Q: What does DD-r2SCAN give for Si substituting for In complexed with Zn substituting for In in bixbyite In2O3 (most favourable atomic arrangement for each defect charge) (remark: not checked against measurements)?
A: The relaxation volume in charge state 0 is -11.4 Å³, the (dE_f/dε_∥)_min over orientations, (001) biaxial strain, tension positive, q = 0 is 48 meV/%, the biaxial strain coefficient of the defect formation energy ((001) plane, tensile positive), highest value over all orientations, charge state 0 is 189 meV/%, the dE_f/dε for uniaxial stress ∥ [110] (ε > 0 in tension, q = 0, min. over orientations) is -1 meV/% and the highest slope of formation energy vs. tensile strain among defect orientations, uniaxial stress along [110], charge 0 is 77 meV/%.

Q: What does r²SCAN give for Ge on Zr's site next to Nb on Zr's site in monoclinic ZrO2 (space group P21/c) (in its lowest form at each charge) (remark: not checked against measurements)?
A: The Ω_rel for q = -1 with E_F at the valence-band maximum is 5.8 Å³, the relaxation volume in charge state -1 with the Fermi level at the conduction band minimum is 5.7 Å³, the dΔE_f/dε for (001) in-plane biaxial strain (positive in tension), q = -1, ε_F = 0 at the VBM is -30 meV/% and the slope of defect formation energy vs. tensile strain, uniaxial stress along [100], charge -1, Fermi level at the valence band edge is -63 meV/%.

Task: estimate the HSE result for Si on In's site next to a vacancy of In in zinc-blende InP (space group F-43m) (in its lowest form at each charge).
Answer: Ω_rel for q = -1 with E_F at the valence-band maximum -32.1 Å³, relaxation volume in charge state -1 with the Fermi level at the conduction band minimum -46.3 Å³, biaxial strain coefficient of the defect formation energy ((001) plane, tensile positive), lowest value over all orientations, charge state -1, Fermi energy at the valence-band edge 102 meV/%, max. slope of formation energy vs. (001) biaxial tensile strain across orientational variants of the defect, q = -1, E_F = VBM 146 meV/%, minimum ∂E_form/∂ε over orientations, uniaxial tension along [110] with lateral relaxation, charge state -1, Fermi level at E_v 25 meV/% and maximum strain derivative of the defect formation energy over orientations, uniaxial tension along [110], charge state -1, Fermi level at the VBM 87 meV/%

Q: What does HSE give for a Ga-on-As antisite complexed with S substituting for As in GaAs (most favourable atomic arrangement for each defect charge)?
A: The Ω_rel for q = -1 with E_F at the valence-band maximum is 2.8 Å³, the relaxation volume in charge state -1 with the Fermi level at the conduction band minimum is -15.9 Å³, the biaxial strain coefficient of the defect formation energy ((001) plane, tensile positive), lowest value over all orientations, charge state -1, Fermi energy at the valence-band edge is -19 meV/%, the max. slope of formation energy vs. (001) biaxial tensile strain across orientational variants of the defect, q = -1, E_F = VBM is -7 meV/%, the minimum ∂E_form/∂ε over orientations, uniaxial tension along [110] with lateral relaxation, charge state -1, Fermi level at E_v is -13 meV/% and the maximum strain derivative of the defect formation energy over orientations, uniaxial tension along [110], charge state -1, Fermi level at the VBM is -1 meV/%.

Q: What does r²SCAN give for Fe substituting for Ga complexed with Zn substituting for Ga in β-Ga2O3 (space group C2/m) (most favourable atomic arrangement for each defect charge) (remark: the spin is unsure; not checked against measurements)?
A: The Ω_rel for q = +1 with E_F at the valence-band maximum is -1.5 Å³ and the relaxation volume in charge state +1 with the Fermi level at the conduction band minimum is 5.7 Å³.

Q: What does RPBE give for diffusion of interstitial He in Co (space group P63/mmc) (FM, at the highest saddle point for 3D diffusion, He coordinated by 3 Co) (remark: rough, from a coarse k-mesh)?
A: The relaxation volume is 8.6 Å³.

Task: estimate the r²SCAN result for N in an interstitial position complexed with the Y vacancy in Al3Y (space group P63/mmc) (remark: only metastable, as the same atoms are lower as a pair).
Answer: Ω_rel (supercell size: 288 sites) -6.5 Å³, separation between the defect atom and its nearest Al neighbour 1.87 angstrom, d(N–vac) 2.37 angstrom and net atomic charge of the N defect atom from Bader analysis -2.40 e

Q: What does r²SCAN give for P in an interstitial position in Ni3Si (space group Pm-3m) (lowest-energy site, P coordinated by 6 Ni and 2 Si) (remark: rough, from a coarse k-mesh)?
A: The relaxation volume is 20.6 Å³.